Simulation summary

With DFT-LDA, we obtain for a stack of two identically oriented BN monolayers gliding from the Ab Bc to the Ab Ca arrangement (biaxial strain of -4%, stacking sequence read from the bottom up, capital letters denote anions) (remark: not checked against measurements) a single-layer 2D elastic constant C11 of 382.7 N/m and a single-layer 2D elastic constant C12 of 132.5 N/m. With DFT-LDA, we obtain for an antiparallel bilayer of HfS2 sliding from AbC AcB to AbC BaC stacking (under a vertical pressure of 1 GPa, sites lettered from the bottom, anions in capitals) (remark: not checked against measurements) a single-layer 2D elastic constant C11 of 86.6 N/m and a single-layer 2D elastic constant C12 of 15.0 N/m. With r2SCAN+rVV10, we obtain for anti-aligned bilayer PtS₂ under interlayer sliding (initial stacking AbC AcB, final stacking AbC BaC) (anion positions in capital letters, lowest atomic plane first) (remark: not checked against measurements) a single-layer 2D elastic constant C11 of 96.4 N/m and a single-layer 2D elastic constant C12 of 26.7 N/m. Calculations on anti-aligned bilayer PtSe₂ under interlayer sliding (initial stacking AbC AcB, final stacking AbC BaC) (biaxial strain of -2%, stacking sequence read from the bottom up, capital letters denote anions) with DFT-LDA (remark: not checked against measurements) yield a single-layer 2D elastic constant C11 of 77.1 N/m and a single-layer 2D elastic constant C12 of 24.9 N/m. With DFT-LDA, we obtain for an R-type MoSe₂ homobilayer switching from AbA BcB to AbA CaC stacking by interlayer sliding (biaxial strain of +2%, stacking sequence read from the bottom up, capital letters denote anions) (remark: not checked against measurements) a single-layer 2D elastic constant C11 of 107.0 N/m and a single-layer 2D elastic constant C12 of 23.5 N/m. With r2SCAN+rVV10, we obtain for anti-aligned bilayer ZrSe₂ under interlayer sliding (initial stacking AbC AcB, final stacking AbC BaC) (anion positions in capital letters, lowest atomic plane first) (remark: not checked against measurements) a single-layer 2D elastic constant C11 of 72.7 N/m and a single-layer 2D elastic constant C12 of 13.8 N/m. Calculations on anti-aligned bilayer HfSe₂ under interlayer sliding (initial stacking AbC AcB, final stacking AbC BaC) (biaxial strain of +2%, stacking sequence read from the bottom up, capital letters denote anions) with DFT-LDA (remark: not checked against measurements) yield a single-layer 2D elastic constant C11 of 66.7 N/m and a single-layer 2D elastic constant C12 of 9.6 N/m. Calculations on a sliding α-In₂Se₃ vdW bilayer (inner cation planes fourfold coordinated, initial stacking AcBbA BcCaB, final stacking AcBbA CaAbC) (biaxial strain of -1%, stacking sequence read from the bottom up, capital letters denote anions) with optB86b-vdW (remark: not checked against measurements) yield a single-layer 2D elastic constant C11 of 70.9 N/m and a single-layer 2D elastic constant C12 of 30.1 N/m. Calculations on anti-aligned bilayer SnSe₂ under interlayer sliding (initial stacking AbC AcB, final stacking AbC BaC) (at 1 GPa vertical pressure, sites listed from the bottom up, capitals for anions) with r2SCAN+rVV10 (remark: not checked against measurements) yield a single-layer 2D elastic constant C11 of 70.6 N/m and a single-layer 2D elastic constant C12 of 17.3 N/m. With r2SCAN+rVV10, we obtain for anti-aligned bilayer SnS₂ under interlayer sliding (initial stacking AbC AcB, final stacking AbC BaC) (at 1 GPa vertical pressure, sites listed from the bottom up, capitals for anions) (remark: not checked against measurements) a single-layer 2D elastic constant C11 of 81.4 N/m and a single-layer 2D elastic constant C12 of 19.9 N/m. With r2SCAN+rVV10, we obtain for an R-type WSe₂ homobilayer switching from AbA BcB to AbA CaC stacking by interlayer sliding (at 0.5 GPa vertical pressure, sites listed from the bottom up, capitals for anions) (remark: not checked against measurements) a single-layer 2D elastic constant C11 of 132.2 N/m and a single-layer 2D elastic constant C12 of 25.9 N/m. With DFT-LDA, we obtain for an R-type WS₂ homobilayer switching from AbA BcB to AbA CaC stacking by interlayer sliding (at 0.5 GPa vertical pressure, sites listed from the bottom up, capitals for anions) (remark: not checked against measurements) a single-layer 2D elastic constant C11 of 158.4 N/m and a single-layer 2D elastic constant C12 of 32.1 N/m.